DFT results

lithium iron bromide LiFe₂Br₈ [P-1, no. 2]; HSE06; computed bandgap 1.31 eV
BaV2(P2O7)2 [C2/c]; HSE06; computed bandgap 3.20 eV
potassium barium oxide KBa₂O [Cmme, no. 67]; HSE06; computed bandgap 0.00 eV
barium ruthenium hydride Ba₂RuH₆ [Fm-3m, no. 225]; HSE06; computed bandgap 3.20 eV
ordered Sr₀.₅Ca₀.₅Ga [Cmcm, no. 63]; r²SCAN; computed bandgap 0.00 eV
actinium cobalt plutonium oxide Ac₂CoPuO₈ [P-1, no. 2]; HSE06; computed bandgap 2.05 eV
copper manganese telluride CuMnTe₄ [P2/m, no. 10]; HSE06; computed bandgap 0.00 eV
ScZrPtCu intermetallic [F-43m, no. 216]; r²SCAN; computed bandgap 0.00 eV
Ti₂V₄As₃N₃ [C2/c, no. 15]; r²SCAN; computed bandgap 0.00 eV
VCuSn₄ intermetallic [P4/mcc, no. 124]; r²SCAN; computed bandgap 0.00 eV
KAsO2 [Pbcm]; HSE06; computed bandgap 5.13 eV
V₆Ge₂B [P-62m, no. 189]; r²SCAN; computed bandgap 0.00 eV
cesium scandium thorium selenide CsScThSe₅ [Cmcm, no. 63]; r2SCAN+rVV10; computed bandgap 1.65 eV
Pt₂NbGa intermetallic [P6₃/mmc, no. 194]; r²SCAN; computed bandgap 0.00 eV
barium manganese selenide BaMn₂Se₃ [Cmcm, no. 63]; HSE06; computed bandgap 2.09 eV
cesium copper manganese telluride CsCu₂Mn₃Te₆ [C2/m, no. 12]; HSE06; computed bandgap 0.00 eV
half-Heusler NbRuSb [F-43m, no. 216]; HSE06; computed bandgap 1.02 eV
NbSe2Br2 [C2/m]; GW (G0W0 from r2SCAN); computed bandgap 2.02 eV
K(H2SeO3)(HSeO3) [P21/c]; HSE06; computed bandgap 5.95 eV; vs expt.: K(H2SeO3)(HSeO3) (Pbcn): optical gap 4.9 eV (single crystal, 298 K, approximate value, optical absorption edge)
strontium titanium molybdenum oxide Sr₃Ti₂MoO₉ [C2/m, no. 12]; HSE06; computed bandgap 0.65 eV
Y4SiTeS2 [P2/m]; HSE06; computed bandgap 0.00 eV
C₁₂H₁₉NO₄ [P2₁, no. 4]; HSE06; computed bandgap 5.43 eV
Ba₂YCu₂InO₇ [P4/mmm, no. 123]; r2SCAN+U; computed bandgap 1.11 eV
Li2CeHgSe4 [P2/m]; HSE06; computed bandgap 0.95 eV